* Zn5S2SeTe2 (Cm): AM05 electron band mass 0.11 m₀
* trigonal TeAsCl (P3m1): r²SCAN+D3(BJ) electron band mass 0.20 m₀